First-principles data

Q: What does r2SCAN+rVV10 give for Rb5O2Cl (I4/mcm)?
A: The density-of-states mass of conduction electrons is 0.41 mₑ, the CB effective density of states at room temperature is 6.6e+18 cm⁻³, the energy separation between the two lowest conduction bands is 1.12 eV, the hole effective mass is 5.8 mₑ, the hole DOS effective mass is 12 mₑ and the valence-band effective DOS at room temperature is 9.9e+20 cm⁻³.

Q: What does r2SCAN+rVV10 give for C7H6CoN4 (No. 15)?
A: The density-of-states mass of conduction electrons is 16 mₑ, the CB effective density of states at room temperature is 1.6e+21 cm⁻³, the energy distance to the next-lowest conduction band with the same spin orientation is 0.14 eV, the hole effective mass is 7.2 mₑ, the hole effective mass parallel to the layers is 5.9 mₑ and the hole DOS effective mass is 11 mₑ.

Q: What does r2SCAN meta-GGA give for Ga1 Na1 O1 Se1 (No. 26)?
A: The density-of-states mass of conduction electrons is 0.27 mₑ, the CB effective density of states at room temperature is 3.5e+18 cm⁻³, the energy separation between the two lowest conduction bands is 1.76 eV, the hole effective mass is 1.2 mₑ, the hole DOS effective mass is 3.1 mₑ and the valence-band effective DOS at room temperature is 1.3e+20 cm⁻³.

Task: estimate the r2SCAN+rVV10 result for ZnAl2TeSe3 (P1).
Answer: density-of-states mass of conduction electrons 0.27 mₑ, CB effective density of states at room temperature 3.4e+18 cm⁻³, energy separation between the two lowest conduction bands 0.36 eV, hole effective mass 0.89 mₑ, hole DOS effective mass 2.7 mₑ and valence-band effective DOS at room temperature 1.1e+20 cm⁻³

Q: What does r2SCAN+rVV10 give for Br6 Cs1 In2 Np1 (No. 146)?
A: The density-of-states mass of conduction electrons is 17 mₑ, the CB effective density of states at room temperature is 1.8e+21 cm⁻³, the energy distance to the next-lowest conduction band with the same spin orientation is 0.09 eV, the energy of the opposite-spin conduction band minimum above the CBM is 0.66 eV, the hole DOS effective mass is 14 mₑ and the valence-band effective DOS at room temperature is 1.4e+21 cm⁻³.

Task: estimate the r2SCAN+rVV10 result for Ba3SrBi2S (Immm).
Answer: density-of-states mass of conduction electrons 0.35 mₑ, CB effective density of states at room temperature 5.3e+18 cm⁻³, energy separation between the two lowest conduction bands 0.24 eV, hole effective mass 0.62 mₑ, hole DOS effective mass 1.4 mₑ and valence-band effective DOS at room temperature 4.3e+19 cm⁻³

Task: estimate the r2SCAN+rVV10 result for Ca1 Cl2 Cs1 H1 (No. 123).
Answer: density-of-states mass of conduction electrons 1.2 mₑ, CB effective density of states at room temperature 3.5e+19 cm⁻³, energy separation between the two lowest conduction bands 0.98 eV, hole effective mass 0.98 mₑ, hole DOS effective mass 1.2 mₑ and valence-band effective DOS at room temperature 3.5e+19 cm⁻³

Q: What does r2SCAN+rVV10 give for Cl3 Pb1 Rb1 (No. 148)?
A: The density-of-states mass of conduction electrons is 0.87 mₑ, the CB effective density of states at room temperature is 2e+19 cm⁻³, the energy separation between the two lowest conduction bands is 1.06 eV, the hole effective mass is 5.6 mₑ, the hole DOS effective mass is 4.3 mₑ and the valence-band effective DOS at room temperature is 2.2e+20 cm⁻³.